First-principles data

Compound	Space group	Case	Theory	Remark	Result
trigonal Mg2CdZnO4	P3m1	-	HSE06	-	lattice constant a 3.335 Å; lattice constant c 10.73 Å; density 4.666 g/cm³; mean distance to the nearest neighbour 1.993 Å; shortest distance between two atoms 1.963 Å
Na2LiAu3	P63/mmc	K substituting for Na, 1 in 12	GAM	-	density of states within about 0.4 eV of the Fermi level 0.289 states/eV per atom
monoclinic In6N2P3Sb	Pm	neutral N vacancy (site 2 of 2), 24-atom supercell	r2SCAN	-	mean outward shift of the defect site's first shell of neighbours 0.098 Å; largest shift of a host atom 0.600 Å
LaYO2	-	film, in (11-20) orientation,, film thickness ~13 Å, plane indexed on the ordered lattice	r2SCAN	-	work function 2.35 eV
rhombohedral Pb4SSeTe2	R-3m	neutral Se vacancy, 32-atom cell, chemical potentials of the pure elements	HSE06	doubtful: it includes the strain energy of another functional's geometry	formation energy 2.52 eV
(10-10)-oriented rhombohedral PtPd2Au surface	R-3m	film 8.0 angstroms in thickness	HSE06	-	calculated band gap 0.00 eV
tetragonal TiRh2Si	I4/mmm	neutral Si vacancy, 32-atom supercell	r²SCAN+rVV10	-	density of states within about 0.4 eV of the Fermi level 0.355 states/eV per atom
MoSi2-type Ti2Pd	-	Lu on the Ti site, substitution level 1/18	PBEsol	-	density of states within about 0.4 eV of the Fermi level 0.789 states/eV per atom
In2AlNP2	Imm2	-	PBEsol	-	volume 19.6 Å³ per atom
orthorhombic BeZn3O4	Pmn21	Ga on the Zn site (site 2 of 2), substitution level 1/12	r2SCAN	-	lattice constant a 6.198 Å; lattice constant b 5.350 Å; lattice constant c 5.029 Å; mean distance from the doped site to its 4 nearest neighbours 1.880 Å; change in volume per atom 0.932 %
Co3Al2Si	P4/mmm	(110) surface, 5.9 Å film	r2SCAN	-	work function 4.89 eV
rhombohedral Ta2O3	R-3	-	PBEsol	doubtful	electron effective mass 1.33 electron masses
(0001)-oriented rhombohedral YPt2Pd3 surface	R-3m	film 21.1 angstroms in thickness	r²SCAN+SOC	doubtful: it includes the strain energy of another functional's geometry	surface energy 1.50 J/m²
tetragonal BaCoSi	P4/nmm	neutral Si vacancy, 24-atom cell, chemical potentials of the pure elements	MACE-MPA-0 (machine-learned potential)	-	formation energy 2.65 eV
tetragonal CsRbAg2Br6	I-4m2	-	r²SCAN+D3(BJ)	-	calculated band gap 0.00 eV
(010)-oriented orthorhombic MgCdZnS3 surface	Imm2	film 7.9 angstroms in thickness	PET-OMat-S+D3(BJ) (machine-learned potential)	-	surface energy 0.65 J/m²
(100)-oriented tetragonal HfFeNiSi2 surface	I-4m2	film 5.5 angstroms in thickness	HSE06	-	magnetic moment 0.52 μB per atom
tetragonal HfTiMoNi	P4mm	-	PET-OMat-S (machine-learned potential)	-	bulk modulus 154 GPa
hexagonal TiTaAl	P63/mmc	-	EAM (force field)	-	shear modulus (Hill average) 26.53 GPa; Young's modulus (Hill average) 73.82 GPa; elastic constant C11 157.9 GPa; elastic constant C12 94.28 GPa; elastic constant C13 70.59 GPa; elastic constant C33 236.8 GPa
Mn2Bi3	-	(0001) film, about 9 Å thick, with Cr for the outermost Mn	r2SCAN	-	work function 3.68 eV
monoclinic Pt3In	C2/m	neutral Pt vacancy (site 1 of 3), indium-rich, 32 atoms/cell	PET-OMAD-S (machine-learned potential)	-	formation energy 0.54 eV
SrNiGe2	Cmcm	(001) surface, 4.2 Å film	N12	-	calculated band gap 0.00 eV
TiOBr	Pmmn	Se substituting for Br, 1 in 8	TM	doubtful: it includes the strain energy of another functional's geometry	substitution energy 0.86 eV
(100)-oriented tetragonal Be2SnSiP4 surface	I-4	film 5.2 angstroms in thickness	r2SCAN	-	mean distance to the nearest neighbour 2.174 Å; distance between the film's outermost nuclei 4.495 Å; shortest distance between two atoms 2.052 Å